Formula & Case & Method & Remark & E$_a$ (from the adsorbed state) [eV] & Barrier height measured from the separated reactants [eV] & Reverse barrier from the adsorbed products [eV] \\
\hline
α-cristobalite SiO$_2$(101) surface with 4.9 single silanol groups/nm² & reaction O-Y(MeCp)2* + H2O → O-Y(MeCp)(OH)* + MeCpH (co-reactant's ligand exchange; following O-H* + Y(MeCp)3 → O-Y(MeCp)2* + MeCpH; the grafted Y is bonded to one O and one OH of the surface), in-plane supercell area of 1.63 nm² & HSE06-D3(BJ)//r2SCAN+rVV10 with a ωB97M-V cluster correction & r2SCAN+rVV10 missed its lab check on barriers & 1.14 & 0.16 & 0.53 \\